Relaxed structures from a DFT study of interstitial H near the interface of Si3N4 on the polar faces of Al0.25Ga0.75N

They can include metastable forms and reference structures, such as a clean host or a free molecule. Learned potentials proposed many of the starting structures, and made any amorphous part.

A periodic cell (Al40Ga110H43N292Si100, charge -1), relaxed in HSE06:
585
Lattice="11.0371 11.4701 0 -11.9201 11.4701 0 -0.3003 -0.2072 23.7841" pbc="T T T"
H 7.284 10.335 0.033
H -4.162 10.41 0.022
N 0.038 6.649 0.534
N 9.776 12.665 0.479
N -1.77 12.751 0.52
N -0.373 18.097 0.52
N -2.695 15.834 0.607
N -2.282 4.41 0.679
N 0.758 3.529 0.836
N -0.918 9.726 0.83
N -7.175 11.081 0.765
N 4.322 11.081 0.787
N 6.593 13.445 0.816
N -4.949 13.475 0.847
N -8.09 14.197 0.804
N -5.917 16.548 0.773
N 5.691 16.506 0.767
N -1.345 21.142 0.83
N -3.155 7.394 0.919
N -6.208 8.062 0.92
N 2.122 8.925 0.859
N 3.487 14.184 0.859
N -3.606 18.834 0.897
N 1.697 20.365 0.851
N 3.088 5.825 0.987
N 5.24 8.066 0.952
N 7.483 10.417 1.018
N -4.006 10.454 1.016
N -10.276 11.882 0.968
N 1.205 11.922 0.966
N 0.511 15.039 0.961
N 2.718 17.29 0.997
Ga -3.181 13.965 1.245
Ga 8.339 13.968 1.25
Ga -1.33 7.896 1.329
Al -2.231 11.039 1.311
Al 9.265 10.963 1.319
Al -0.039 13.193 1.344
Ga -4.086 17.008 1.321
Ga -1.769 19.309 1.322
Al 0.42 1.681 1.356
Ga -0.51 4.887 1.393
Ga -3.608 5.593 1.441
Ga 1.779 7.074 1.379
Al 0.839 10.225 1.426
Ga 6.114 11.747 1.439
Ga -5.392 11.766 1.429
Ga -8.548 12.375 1.423
Ga 2.939 12.381 1.445
Ga -6.246 14.7 1.376
Ga 5.313 14.67 1.422
Ga -0.917 16.315 1.378
Ga 1.376 18.512 1.376
Al 0.409 21.653 1.425
Ga 2.583 4.1 1.45
Al 4.743 6.303 1.501
Ga 7.001 8.622 1.548
Ga -4.468 8.664 1.537
Ga -7.564 9.337 1.499
Ga 3.9 9.349 1.519
Al 4.375 17.762 1.466
Ga 2.273 15.578 1.554
N 9.239 10.938 3.239
N -2.244 10.956 3.242
N 0.367 1.761 3.273
N -2.664 2.521 3.262
N -0.503 4.858 3.308
N -1.365 7.86 3.293
N 0.868 10.096 3.335
N -0.073 13.244 3.281
N -3.132 13.999 3.269
N -0.941 16.318 3.3
N -4.088 17.012 3.295
N -1.806 19.307 3.286
N 0.429 21.545 3.333
N 2.578 4.062 3.403
N -3.63 5.559 3.368
N -6.618 6.343 3.391
N 4.819 6.349 3.406
N 1.734 7.13 3.379
N -7.571 9.327 3.426
N 3.901 9.336 3.441
N -5.394 11.682 3.381
N 6.099 11.68 3.386
N -8.42 12.434 3.376
N 3.068 12.438 3.396
N -6.266 14.807 3.353
N 5.256 14.8 3.379
N 1.309 18.582 3.378
N -4.514 8.631 3.451
N 6.958 8.614 3.457
N 2.192 15.538 3.479
Ga -1.366 1.241 3.944
Al 3.038 5.838 3.923
Ga -0.929 9.67 3.928
Ga -10.224 11.919 3.907
Ga 1.252 11.938 3.916
Ga -1.816 12.734 3.938
Ga -4.924 13.5 3.911
Ga 6.584 13.485 3.94
Ga -2.715 15.769 3.928
Al 2.633 17.319 3.944
Ga -3.583 18.793 3.948
Ga -1.365 21.111 3.927
Ga 0.81 3.527 3.962
Ga -2.26 4.294 3.952
Ga -0.03 6.622 3.992
Ga -3.135 7.359 3.974
Al -6.242 8.095 4.017
Al 5.221 8.092 4.025
Al 2.14 8.87 4.004
Ga 7.466 10.432 3.972
Ga -4.015 10.454 3.968
Ga -7.13 11.152 4.034
Ga 4.354 11.153 4.046
Ga -8.012 14.235 3.983
Ga 3.502 14.224 4.021
Ga 0.387 15.003 3.961
Al -5.82 16.536 3.95
Al 5.674 16.537 3.987
Ga -0.462 18.075 3.985
Al 1.708 20.325 3.998
N -5.803 16.521 5.845
N -1.373 1.226 5.898
N 0.778 3.547 5.919
N -2.218 4.303 5.904
N -5.358 5.048 5.872
N 2.998 5.848 5.851
N -0.029 6.564 5.944
N -3.136 7.367 5.914
N -6.275 8.138 5.898
N 5.199 8.138 5.903
N -9.308 8.855 5.901
N 2.167 8.86 5.905
N -0.937 9.66 5.883
N -4.049 10.464 5.924
N 7.432 10.456 5.926
N -10.221 11.932 5.887
N 1.262 11.941 5.896
N -1.815 12.708 5.897
N -4.931 13.436 5.896
N 6.561 13.429 5.912
N -8.023 14.225 5.928
N 0.346 15.024 5.923
N -2.661 15.781 5.89
N 2.574 17.328 5.868
N -0.464 18.032 5.94
N -3.579 18.828 5.896
N -1.379 21.12 5.881
N -7.108 11.134 5.987
N 4.378 11.135 5.997
N 3.474 14.221 5.957
Ga -2.704 2.5 6.516
Ga 2.572 4.055 6.517
Al -0.49 4.806 6.522
Ga -3.592 5.565 6.5
Ga -6.69 6.329 6.523
Ga 4.78 6.322 6.503
Al 1.724 7.101 6.489
Ga -1.36 7.883 6.531
Ga 6.987 8.642 6.5
Ga -4.493 8.654 6.504
Al -7.578 9.369 6.522
Al 3.899 9.37 6.527
Ga -10.642 10.148 6.544
Ga 0.835 10.157 6.546
Ga -2.262 10.928 6.539
Ga 9.219 10.915 6.545
Al -5.368 11.692 6.524
Al 6.116 11.683 6.537
Ga -3.156 13.978 6.498
Ga -6.247 14.736 6.518
Ga 5.245 14.732 6.545
Ga 2.14 15.529 6.521
Al -0.932 16.276 6.517
Ga -4.04 17.031 6.49
Al 1.286 18.569 6.495
Ga -1.804 19.341 6.525
Ga 0.393 1.739 6.553
Ga -8.464 12.439 6.557
Ga 3.019 12.437 6.573
Ga -0.05 13.218 6.553
N -0.486 4.791 8.418
N -3.646 5.554 8.436
N 1.725 7.101 8.379
N -4.531 8.628 8.449
N 6.95 8.625 8.447
N -7.556 9.328 8.413
N 3.923 9.332 8.417
N -5.383 11.689 8.431
N 6.101 11.685 8.442
N -3.162 13.977 8.446
N -0.928 16.263 8.417
N -4.092 17.027 8.428
N 1.284 18.567 8.386
N 0.419 1.699 8.526
N -2.716 2.501 8.459
N 2.61 4.01 8.478
N -6.647 6.316 8.482
N 4.828 6.317 8.467
N -1.372 7.915 8.474
N -10.633 10.19 8.52
N 0.846 10.196 8.521
N -2.266 10.919 8.493
N 9.214 10.912 8.498
N -8.497 12.472 8.521
N 2.985 12.472 8.534
N -0.022 13.175 8.528
N -6.289 14.758 8.481
N 5.198 14.754 8.501
N 2.174 15.481 8.486
N -1.816 19.38 8.471
Ga -2.277 4.309 9.03
Ga -0.039 6.605 9.021
Ga -3.163 7.361 9.013
Al -6.254 8.091 9.028
Al 5.225 8.091 9.023
Ga -2.722 15.782 9.021
Al -5.814 16.505 9.041
Ga -0.483 18.075 9.025
Ga -3.606 18.829 9.018
Ga -1.387 1.232 9.109
Ga 0.844 3.515 9.125
Al -5.367 5.033 9.054
Ga 3.021 5.818 9.079
Ga -9.324 8.857 9.11
Ga 2.153 8.861 9.107
Ga -4.05 10.412 9.077
Ga 7.43 10.405 9.088
Ga -7.168 11.134 9.055
Ga 4.314 11.134 9.067
Ga -1.832 12.711 9.1
Ga -4.939 13.474 9.079
Ga 6.545 13.466 9.097
Al -8.022 14.23 9.091
Al 3.46 14.23 9.104
Ga 0.404 14.99 9.127
Ga 2.581 17.287 9.091
Ga -0.919 9.698 9.186
Al -10.201 11.922 9.162
Al 1.276 11.927 9.167
Ga -1.36 21.159 9.192
N -5.351 4.996 10.947
N -0.024 6.639 10.943
N -3.14 7.376 10.92
N -6.272 8.082 10.915
N 5.209 8.088 10.912
N -2.73 15.782 10.947
N -5.797 16.471 10.935
N -3.582 18.849 10.928
N -2.286 4.306 10.954
N 2.959 5.845 11.024
N -4.05 10.408 11.041
N -7.218 11.043 10.994
N 4.265 11.047 11.007
N -1.856 12.767 11.046
N -8.021 14.235 10.991
N 3.461 14.234 11.004
N 2.516 17.312 11.04
N -0.469 18.112 10.951
N -1.411 1.288 11.053
N 0.814 3.492 11.12
N -9.306 8.801 11.079
N 2.171 8.81 11.075
N 7.429 10.404 11.052
N -10.233 11.917 11.086
N 1.241 11.924 11.089
N 6.597 13.443 11.067
N -4.886 13.452 11.052
N 0.375 14.969 11.128
N -0.927 9.755 11.205
N -1.366 21.218 11.216
Ga -0.513 4.863 11.523
Ga 4.777 6.274 11.543
Ga -0.96 16.335 11.521
Al 0.353 1.703 11.642
Al -2.692 2.572 11.579
Ga -3.619 5.615 11.581
Ga -6.7 6.266 11.554
Ga -1.386 7.899 11.596
Ga -4.499 8.592 11.557
Ga 6.978 8.59 11.573
Al -7.557 9.261 11.599
Al 3.921 9.264 11.597
Ga -5.458 11.637 11.576
Ga 6.023 11.63 11.601
Al -0.093 13.18 11.639
Al -3.139 14.049 11.569
Ga -6.256 14.699 11.62
Ga 5.228 14.693 11.629
Ga -4.067 17.086 11.576
Ga -1.832 19.366 11.619
Al 1.662 7.073 11.668
Ga -2.352 11.027 11.745
Ga -8.444 12.436 11.691
Ga 3.031 12.435 11.704
Al 1.215 18.538 11.68
Ga 2.597 4.059 11.765
Ga 9.128 11.021 11.76
Ga 2.161 15.526 11.78
Ga -10.539 10.114 11.868
Ga 0.933 10.12 11.865
H 0.241 1.488 13.219
H -0.215 12.977 13.219
H -8.198 12.595 13.275
H 3.26 12.582 13.287
N -2.54 2.931 13.387
N -0.691 5.194 13.447
N -6.475 6.088 13.45
N 4.995 6.11 13.436
N -4.513 8.261 13.438
N -5.833 11.487 13.404
N 5.651 11.474 13.434
N -2.983 14.413 13.379
N -1.143 16.666 13.448
N -3.408 5.756 13.495
N 1.37 7.166 13.533
N -1.506 7.809 13.485
N 6.961 8.271 13.463
N -7.439 8.673 13.549
N 4.033 8.695 13.547
N -3.865 17.225 13.493
N -1.958 19.273 13.515
N 2.927 4.292 13.635
N 0.92 18.614 13.556
N -6.367 14.61 13.716
N 5.131 14.591 13.732
N 2.512 15.733 13.658
N -9.921 9.82 13.813
N 1.537 9.845 13.814
N -2.909 11.476 13.799
N 8.571 11.458 13.811
H -0.027 4.529 13.873
Si -2.331 4.554 13.928
H -7.235 9.603 13.947
H 4.243 9.626 13.941
H 6.102 14.842 13.947
H -5.4 14.864 13.941
Si -2.783 16.032 13.925
H -0.471 16.003 13.862
Si -3.098 7.401 14
Si -6.002 7.601 14.031
Si 5.46 7.616 14.042
Si -3.554 18.862 14.025
Si -0.232 6.838 14.104
Si -0.686 18.298 14.131
Si -7.395 16.133 14.192
Si 4.113 16.105 14.212
H 0.441 2.625 14.293
Si 2.352 8.362 14.304
H 0.011 14.122 14.272
Si 1.923 19.802 14.313
H -2.173 10.984 14.355
H 9.313 10.967 14.363
Si -6.341 12.812 14.432
Si -4.537 11.189 14.471
Si 6.95 11.169 14.502
Si 5.166 12.804 14.463
Si -3.099 13.193 14.555
Si 8.395 13.179 14.57
N 0.541 3.376 14.984
N 0.113 14.857 14.981
Si 2.155 3.905 15.102
Si -10.605 10.579 15.113
Si 0.87 10.61 15.119
N -4.676 12.854 15.13
Si 1.737 15.362 15.121
N 6.818 12.84 15.158
N -10.415 12.248 15.395
N 1.068 12.283 15.389
N -0.835 10.672 15.535
N -1.274 22.096 15.528
N -2.277 4.302 15.593
N -2.714 15.791 15.595
N -5.803 7.641 15.738
N -3.031 7.852 15.703
N -7.29 11.917 15.728
N -8.575 14.203 15.658
N 2.921 14.199 15.713
N -3.499 19.258 15.744
N -1.382 1.821 15.77
N 5.639 7.652 15.754
N -4.91 10.164 15.756
N 6.58 10.156 15.804
N 4.211 11.935 15.774
N -1.846 13.32 15.776
N -0.41 6.787 15.851
N -7.254 16.322 15.915
N 4.268 16.282 15.942
N -0.871 18.213 15.889
Si -0.862 3.443 16.014
N 2.757 8.085 15.987
Si -1.298 14.934 15.989
N 2.346 19.487 15.997
Si -0.114 0.777 16.148
Si -0.554 12.294 16.134
Si -8.91 12.648 16.13
H -2.43 5.092 16.204
N 1.919 5.258 16.224
Si 2.574 12.641 16.154
H -2.906 16.561 16.219
Si -4.462 8.582 16.278
Si 6.999 8.555 16.314
N 1.514 16.711 16.252
Si -1.69 7.581 16.739
Si -7.121 7.915 16.729
Si 4.315 7.938 16.739
N -10.236 9.969 16.737
Si -6.235 10.846 16.74
N 1.24 10.044 16.766
Si 5.258 10.852 16.792
Si -7.412 14.825 16.783
Si 4.101 14.793 16.84
Si -2.178 18.969 16.807
H -5.525 13.523 16.866
H 5.982 13.504 16.938
Si 3.408 5.401 17.043
Si 0.472 5.755 16.99
Si 0.07 17.225 17.005
Si 3.011 16.845 17.054
Si -0.848 21.617 17.143
Si -0.414 10.221 17.158
N -7.262 9.561 17.337
Si -8.985 9.146 17.433
N 4.203 9.582 17.375
N -0.802 15.626 17.449
N -0.413 4.203 17.454
Si 2.47 9.176 17.453
N -6.28 13.809 17.489
N 5.249 13.807 17.583
H -4.685 6.015 17.672
N -1.22 8.925 17.78
N -9.322 12.82 17.782
N 2.141 12.816 17.801
H -5.122 17.321 17.803
N -1.664 20.337 17.8
N -0.16 0.27 17.859
N -2.1 6.418 17.92
N 3.951 6.737 17.934
N -0.648 11.826 17.862
N 3.625 18.158 17.935
N 3.477 3.998 18.004
N 7.053 8.728 18.025
N -4.425 8.76 17.992
N -5.155 11.565 18.001
N -2.565 17.816 18.025
N 6.39 11.561 18.051
H -2.937 13.541 18.137
N 3.069 15.46 18.06
H -9.914 12.103 18.171
H 1.594 12.078 18.215
N 0.55 6.78 18.407
N 0.159 18.219 18.432
H 8.326 13.59 18.501
Si -3.565 5.969 18.626
Si -4.171 10.358 18.724
Si 7.352 10.321 18.751
Si -9.151 14.184 18.807
Si 2.272 14.182 18.817
Si -4.045 17.287 18.805
Si -1.411 3.874 18.892
Si -6.185 12.723 18.938
Si -1.744 15.413 18.882
N -1.813 2.19 18.971
Si 5.445 12.731 19.027
N -2.472 13.613 19.051
N -3.111 4.414 19.18
Si -0.937 6.487 19.207
N -9.36 8.846 19.173
N 2.053 8.876 19.193
N -3.421 15.773 19.249
N -2.54 10.647 19.348
Si -1.571 12.097 19.326
Si 9.923 12.128 19.28
Si -1.343 17.976 19.256
N 8.97 10.65 19.365
Si -1.408 9.28 19.486
Si -1.821 20.748 19.502
Si -4.98 8.11 19.56
Si 6.487 8.066 19.597
Si 4.167 6.297 19.673
Si 3.855 17.734 19.656
Si 1.519 7.303 19.777
N -6.995 11.294 19.785
N 4.538 11.364 19.822
N -7.836 13.711 19.83
Si 1.179 18.742 19.775
N 1.436 3.036 19.872
N -0.529 4.955 19.911
N 0.934 14.522 19.866
N -0.879 16.438 19.948
N 3.454 13.716 19.951
N 5.004 16.353 20.012
N -6.716 16.521 20.043
N 2.45 5.903 20.102
N -3.988 6.835 20.075
N -6.585 7.897 20.113
N 4.851 7.948 20.101
N -5.424 13.832 20.063
N 2.156 17.344 20.097
N -1.597 7.751 20.155
N -4.85 9.727 20.172
N 6.658 9.702 20.197
N 6 13.932 20.227
Si -3.857 14.39 20.164
N -4.433 18.282 20.167
N -2.018 19.229 20.202
Si -4.343 4.033 20.29
N -0.072 9.926 20.433
Si -9.742 10.07 20.42
N -9.752 11.811 20.352
N 1.688 11.811 20.421
N -0.455 21.364 20.414
Si 1.156 4.675 20.462
Si 1.691 10.084 20.451
Si -6.791 14.937 20.511
Si 0.794 16.15 20.507
Si -8.106 12.207 20.63
Si 4.499 14.814 20.612
Si -6.72 9.694 20.659
Si 4.783 9.704 20.657
Si 3.347 12.17 20.686
Si 1.149 1.6 20.913
H -0.816 22.17 20.937
N -0.474 0.933 20.99
H -0.446 10.704 20.985
N -0.971 12.51 20.953
Si 0.69 13.121 20.957
Si -2.799 7.335 21.309
Si -3.217 18.772 21.343
H -0.284 19.688 21.322
N 0.657 7.399 21.416
H 0.089 8.243 21.389
N 0.27 18.836 21.375
N -8.368 9.836 21.547
N 3.132 9.897 21.536
Si -4.22 10.05 21.776
Si 7.281 10.024 21.79
N -3.437 14.364 21.791
N -4.098 4.311 22.026
N -3.533 11.658 22.034
N 7.961 11.689 22.043
N 0.774 4.83 22.18
N -1.924 6.007 22.203
N -3.309 8.675 22.178
N 8.221 8.675 22.209
N -7.364 15.035 22.194
N 0.547 16.376 22.225
H -5.138 16.467 22.245
N -2.325 17.369 22.165
N -5.968 10.098 22.255
N 5.543 10.086 22.273
H -4.359 12.215 22.267
N -7.844 12.389 22.309
N 3.74 12.394 22.34
Si -2.234 12.984 22.299
N 4.141 15.103 22.269
Si -1.651 1.233 22.381
N 1.671 2.279 22.411
N -1.357 3.016 22.384
H -5.972 6.136 22.387
H 7.154 12.235 22.361
N 1.425 13.783 22.409
Si -0.168 6.241 22.494
Si -0.545 17.685 22.485
H 4.728 6.246 22.573
N -1.263 14.507 22.588
Si -2.587 15.628 22.627
Si -2.497 4.389 22.687
Si -7.439 10.799 22.795
Si 4.084 10.8 22.82
Si 5.372 16.221 22.793
Si -6.518 16.421 22.793
Si 0.382 3.346 22.894
Si -8.47 13.871 22.863
Si 3.114 13.858 22.921
Si 0.288 14.893 23.027
H 1.899 8.708 23.624
H -1.26 9.508 23.592
H 1.471 20.153 23.615
H -1.693 20.918 23.592
H -3.511 7.365 23.692
H -6.48 7.912 23.685
H 4.957 7.896 23.716
H -3.953 18.855 23.679
